amorphous AlN, reaction Al-N + CH3OH → Al-OCH3 + H-N of one molecule with one Al-N bond, at one 1.83 Å bond picked for a low product, with the attacked Al bonded to 4 N, and the leaving N to 3 Al at angles of 116° and 136° to the bond by r2SCAN on r2SCAN+rVV10 geometries (remark: the same calculation in r2SCAN+rVV10 missed its lab check on reaction energies; a learned potential made the glass; other bonds change too; the search is unsure in glasses with a metal; the molecule falls apart with no barrier) -> energy of reaction from the separated gas molecule and glass, negative when energetically favored 1.51 eV
germanium (Ge), substitutional Sb complexed with substitutional Si (Sb$_{Ge}$–Si$_{Ge}$), experimental lattice constants, q = +1 by DFT-r2SCAN -> average net Bader charge of 3 germanium atoms at a distance of 3.0 Å from the defect centre -0.07 e, average net Bader charge of 3 germanium atoms at a distance of 3.3 Å from the defect centre 0.00 e, average net Bader charge of 5 germanium atoms at a distance of 4.2 Å from the defect centre 0.01 e, average net Bader charge of 2 germanium atoms at a distance of 4.3 Å from the defect centre 0.01 e, average net Bader charge of 3 germanium atoms at a distance of 5.0 Å from the defect centre 0.00 e, average net Bader charge of 3 germanium atoms at a distance of 5.2 Å from the defect centre 0.01 e
In-Ga-Zn oxide (amorphous, 3:2:1 metal atomic ratio), In atom (bonded to 5 O; to 4 O without the defect; 2.45 Å from the defect) at interstitial H (charge +1; as a hydroxyl; nearest metals In at 2.4 Å, In at 2.6 Å, Ga at 3.0 Å, In at 3.1 Å and In at 3.3 Å) by LAK on r2SCAN geometries (remark: such values missed their lab check, which had only other elements; a learned potential made the glass) -> ¹¹⁵In quadrupolar coupling constant C_Q -312 MHz
surface step Ir(cyclo[CCH$_2$CH$_2$CHCHCH$_2$CH$_2$CH])* → Ir* + cyclo[CCH$_2$CH$_2$CHCHCH$_2$CH$_2$CH]* on N-precovered Ir(111) (3.9 N nm⁻²), periodic surface cell of 1.03 square nanometres by r2SCAN+rVV10//rev-vdW-DF2 (remark: the same calculation in rev-vdW-DF2 missed its lab check on clean surfaces' barriers; the layer rearranges into a higher form than its reference, and a lower one may exist; a lower path may have been missed; DFT didn't follow the whole path; the saddle is mainly another motion than the bond's breaking) -> reverse barrier referenced to the products adsorbed separately 1.51 eV
water-induced splitting of the Si–N linkage of SiF$_3$-N(SiH$_3$)$_2$ (a molecular model of silicon nitride) in aqueous media, no added explicit waters, c(etchant) = 1 mol dm⁻³, via an associative pathway by ωB97M-V/C-PCM//B3LYP-D4 (remark: this method missed its lab check; ωB97M-V's Si-N barriers are far below those from measured etch rates) -> Gibbs energy of activation at 25 °C taken as the largest increase from the reactants or any preceding minimum 115.1 kJ/mol, common logarithm of the transition-state theory (TST) rate per bond per second in pure water at 25 °C -7.4
low-cristobalite SiO$_2$(101) (single-silanol coverage: 4.9 nm⁻²), band of the Mg-O stretch of OH2 bonded to Mg (one mode per cell) at the reacting site before the step Mg-O-H* + HfCl4 → Mg-O-HfCl3* + HCl (earlier: MgCp2 binds at O-H and loses Cp as CpH, then H2O replaces the grafted group's Cp with OH, releasing CpH), slab model with a cell area of 1.6 nm² by rev-vdW-DF2 (remark: not checked against measurements; other bonds also changed, which the equation doesn't show; less sure, as it couples to atoms that were held) -> IR band intensity per simulation cell (electric field along the surface normal) 24 km/mol
acetic acid adsorbed on a free monolayer of MoSe2, coverage 0.66 × 10¹⁴ cm⁻², molecular state by r2SCAN+rVV10 (remark: not checked against measurements) -> binding energy to the surface (negative if bound) -0.31 eV
the reaction Cu(hfac)(cod)* → Cu(cyclo[CH2CH2CHCHCH2CHCHCH])(hfac)* + H* on Al-terminated θ-CuAl2(001) precovered with 3.8 CH3 per nm², 1.83 nm² cell, cod: 1,5-cyclooctadiene, hfac: hexafluoroacetylacetonate by harmonic transition-state theory on RPBE//rev-vdW-DF2 (remark: the surface itself rearranges; a bond is so stretched that an adsorbate may be little more than its pieces; an adsorbed state may be short-lived; it may split as it lands; the search may have missed a lower arrangement of the layer; may be too fast, as any rise to the separated fragments isn't counted) -> log10(k$_f$/s⁻¹) at 200 °C -3.6, log10(k$_f$/s⁻¹) at 300 °C -0.7, log10(k$_f$/s⁻¹) at 400 °C 1.4
In-Ga-Zn oxide (amorphous, 1:4:1 metal atomic ratio), O atom (bonded to 3 Ga; 3.79 Å from the defect) at interstitial H (charge +1; as a hydroxyl; nearest metals Ga at 2.4 Å, Ga at 2.4 Å, Ga at 2.7 Å, In at 3.1 Å and Ga at 3.1 Å) by DFT-r2SCAN (remark: not checked against measurements; a learned potential made the glass; without the cell's charged background, about 0.2 eV higher per unit of positive charge; with the core hole its sign may differ) -> ΔE$_B$(O 1s, initial state) with respect to the pristine-film O average -0.21 eV, initial-state O 1s core-level shift (CLS) from the same atom's binding energy in the pristine structure 0.22 eV
As_Se in a penta-PdSe$_2$ single layer without substrate by rev-vdW-DF2 (remark: not checked against measurements) -> E$_f$^0 referenced to solid arsenic and solid selenium 0.70 eV
crystalline AlP (F-43m) containing 6.25 Be_Al impurities per hundred Al sites (1.5×10²¹ cm⁻³), periodically doped with neutral impurities, r2SCAN cell parameters from before doping, excluding SOC by LAK on r2SCAN geometries (remark: the same calculation in HSE06 missed its lab check) -> theoretical shift in band-gap energy when the undoped host is given as many holes, balanced by a uniform negative background charge 0.050 eV, m*$_{opt}$ (undoped host + jellium, same hole concentration) 0.698 m0, unscreened intraband plasma energy ħω_p of the undoped host cell charged with an equal number of holes in jellium 1.73 eV
H grain-boundary diffusion in bcc Mo, Σ9 (221)/[1$\bar{1}$0] symmetric tilt boundary by RPBE (remark: the same calculation in r2SCAN missed its lab check) -> segregation energy, E$_{seg}$, with respect to the most stable bulk site in Mo (negative for attraction) -0.84 eV